Simulation summary

## Ba1 Ca3 Te4 (P4/mmm, No. 123)
LDA results
harmonic mean of the directional hole effective masses: 0.300 m₀
shear modulus (VRH average): 23.75 GPa
E_VRH: 59.72 GPa
elastic tensor component C11: 70.16 GPa
elastic tensor component C12: 39.42 GPa

## Ba3Zn2O5 (Immm)
r²SCAN results
remark: doubtful
harmonic mean of the directional hole effective masses: 1.804 m₀

## In1 N4 Sc2 Y1 (P4mm, No. 99)
BEEF-vdW results
harmonic mean of the directional hole effective masses: 0.397 m₀

## Mg4 S1 Te3 (R3m, No. 160)
GGA-PBEsol results
harmonic mean of the directional hole effective masses: 0.456 m₀

## RbAgS (P-6m2)
MS0 results
harmonic mean of the directional hole effective masses: 0.375 m₀

## Ag2 Cl6 Na1 Sc1 (R3, No. 146)
r2SCAN+D3(BJ)-ATM results
remark: doubtful
harmonic mean of the directional hole effective masses: 2.977 m₀

## Ag2 Cd1 S4 Si1 (I-42m, No. 121)
LDA results
harmonic mean of the directional hole effective masses: 0.885 m₀

## K1 Na1 P2 Zn2 (P4mm, No. 99)
r²SCAN results
remark: doubtful
harmonic mean of the directional hole effective masses: 0.516 m₀

## CsIrTe2 (P63/mmc)
optB88-vdW results
harmonic mean of the directional hole effective masses: 0.970 m₀
shear modulus (VRH average): 24.97 GPa
E_VRH: 63.75 GPa
elastic tensor component C11: 96.53 GPa
elastic tensor component C12: 38.09 GPa

## Br1 H1 S1 Tl2 (P21/m, No. 11)
LDA results
harmonic mean of the directional hole effective masses: 0.826 m₀

## Be1 Cd1 Se5 Zn3 (Imm2, No. 44)
optPBE-vdW results
harmonic mean of the directional hole effective masses: 0.261 m₀

## Cd1 Te3 Zn2 (Cmc21, No. 36)
GGA-PBEsol results
harmonic mean of the directional hole effective masses: 0.207 m₀
shear modulus (VRH average): 19.35 GPa
E_VRH: 50.97 GPa
ν (Hill average): 0.317
longitudinal acoustic velocity (polycrystalline average): 3.532 km s⁻¹

## Ge2 Si3 Sn1 (I-4m2, No. 119)
r²SCAN results
harmonic mean of the directional hole effective masses: 0.141 m₀

## As1 Mg2 O6 Sb1 (Cmcm, No. 63)
mBEEF results
harmonic mean of the directional hole effective masses: 2.875 m₀

## LiBC4P4 (P-43m)
r²SCAN results
harmonic mean of the directional hole effective masses: 3.003 m₀

## Al2 Au1 Cu1 O4 (P-6m2, No. 187)
TASK results
harmonic mean of the directional hole effective masses: 0.480 m₀

## Ca3Ga3Ge2SbO14 (P321)
SG4 results
harmonic mean of the directional hole effective masses: 4.676 m₀

## C1 F1 O3 Y1 (P-62m, No. 189)
r2SCAN+D3(BJ)-ATM results
remark: doubtful
harmonic mean of the directional hole effective masses: 2.068 m₀

## Na4AuCl3 (Pm-3m)
GGA-PBEsol results
remark: doubtful
harmonic mean of the directional hole effective masses: 1.403 m₀

## Be1 S1 Se4 Zn4 (R3m, No. 160)
r²SCAN results
harmonic mean of the directional hole effective masses: 0.341 m₀

## Na4 P2 Sr1 (R-3m, No. 166)
r2SCAN+SOC results
harmonic mean of the directional hole effective masses: 0.722 m₀

## CaAl2C2 (P-3m1)
GGA-PBEsol results
harmonic mean of the directional hole effective masses: 0.461 m₀
shear modulus (VRH average): 113.0 GPa
E_VRH: 263.1 GPa
elastic tensor component C11: 306.7 GPa
elastic tensor component C12: 63.76 GPa

## Cs4 Se1 Te1 (P4/mmm, No. 123)
r²SCAN results
remark: doubtful
harmonic mean of the directional hole effective masses: 2.218 m₀

## Ga5 Sb3 Se3 (Pmm2, No. 25)
r²SCAN results
harmonic mean of the directional hole effective masses: 0.206 m₀

## MgPb2S3 (Immm)
r²SCAN results
remark: doubtful
harmonic mean of the directional hole effective masses: 0.414 m₀

## Ag2 Cd2 In2 Se5 Te1 (P1, No. 1)
r²SCAN results
remark: doubtful: the gap is so narrow that the bands may be inverted
harmonic mean of the directional hole effective masses: 0.126 m₀

## CuInSnS4 (I-4)
TASK results
harmonic mean of the directional hole effective masses: 0.698 m₀

## Ba2 Bi1 O2 Sb1 Te3 (Cm, No. 8)
r2SCAN+D3(BJ) results
harmonic mean of the directional hole effective masses: 0.296 m₀

## Ba3Mg3AsN2H3 (R3)
TM results
remark: doubtful
harmonic mean of the directional hole effective masses: 6.899 m₀

## NaGeP (P3m1)
r²SCAN results
harmonic mean of the directional hole effective masses: 0.466 m₀

## Bi1 Br1 Mg1 Se2 (C2/m, No. 12)
r²SCAN results
remark: doubtful
harmonic mean of the directional hole effective masses: 1.096 m₀

## As3 Be4 Rb1 (P4/mmm, No. 123)
GGA-PBEsol results
harmonic mean of the directional hole effective masses: 0.246 m₀
shear modulus (VRH average): 33.94 GPa
E_VRH: 82.56 GPa
elastic tensor component C11: 137.3 GPa
elastic tensor component C12: 6.51 GPa